crystal	symmetry	case	theory	remark	principal ²⁷Al hyperfine coupling of smallest magnitude [MHz]	²⁷Al principal hyperfine constant A_ii (middle in magnitude) [MHz]	largest-magnitude principal value of the ²⁷Al hyperfine tensor [MHz]
2H-aluminium nitride	-	Ca incorporated on the Al sublattice neighboring Sc incorporated on the Al sublattice (Ca(Al)–Sc(Al)), charge +1, spin 1, about Cs symmetry, nucleus: Al with 4 N at 1.85 to 1.94 Å, 1.94 Å from the atom with the most spin, mean of 2 alike	HSE	the isotropic part lacks core polarization	-9.98	-11.2	-11.6
α-Al2O3	R-3c	F on O's site next to Mg on Al's site, charge +1, spin 1/2, about C1 symmetry, nucleus: Al with 6 O at 1.85 to 1.95 Å, 1.94 Å from the atom with the most spin	HSE	HSE06, which gave the structure, may spread the hole too far; the isotropic part lacks core polarization	-12.9	-15.7	-15.8
hafnium zirconate	Pc	Al incorporated on the Zr sublattice neighboring W incorporated on the Hf sublattice (Al(Zr)–W(Hf)), polar orthorhombic phase, Hf and Zr in alternate (001) planes, charge +2, spin 1/2, about C1 symmetry, nucleus: Al with 6 O at 1.92 to 1.99 Å, part of the defect, 1.93 Å from the atom with the most spin	HSE	the isotropic part lacks core polarization	-25.3	-28.0	-28.5